Simulation summary

| Compound | Space group | Case | Theory | Remark | Result | measured |
|---|---|---|---|---|---|---|
| B2 Co1 Fe1 La1 | I-4m2 | (100) slab, thickness t = 7.3 Å | GGA-PBEsol | - | D(E) averaged from about 0.2 eV below to about 0.2 eV above E_F 0.701 states/eV per atom | - |
| D022 VPt3 | - | - | r²SCAN+D3(BJ)-ATM | - | D(E) averaged from about 0.4 eV below to about 0.4 eV above E_F 0.830 states/eV per atom; DOS spin polarization near E_F 36.73 %; largest local magnetic moment (spin contribution) 1.322 μ_B | VPt3 (phase not stated): ordered moment = 1 μB (for V, 1.7 K, atomically ordered) |
| As1 Ga2 In4 N5 | P1 | neutral native gallium interstitial (Ga_i), supercell size: 24 atoms, reference: pure elements | GGA-PBEsol | doubtful: a label or description may not fit the structure that was computed | energy of formation 2.63 eV | - |
| diniobium carbide | P-3m1 | magnesium-on-niobium substitution (Mg_Nb), 1 of 18 replaced | r²SCAN | - | substitution energy E_sub 1.83 eV | - |
| Co2 Ni3 Pt2 | R3m | silver-on-nickel substitution (Ag_Ni) (site 2 of 3), 8.33% Ag-doped | GGA-PBEsol | - | D(E) averaged from about 0.4 eV below to about 0.4 eV above E_F 1.169 states/eV per atom; DOS spin polarization near E_F -63.35 %; total magnetic moment per cell 23.41 μ_B; largest local magnetic moment (spin contribution) 1.863 μ_B | - |
| K3 S4 W1 | I-43m | (001) slab, thickness t = 11.4 Å | HSE | - | work function φ 3.09 eV | - |
| chalcopyrite CuAlS2 | I-42d | W substituting for Al, 1 in 8 | GGA-PBEsol | - | total magnetic moment per cell 1 μ_B; largest local magnetic moment (spin contribution) 0.509 μ_B | - |
| strontium selenite | P21/m | (100) slab, thickness t = 4.2 Å | GGA-PBEsol | - | theoretical band gap 3.87 eV | - |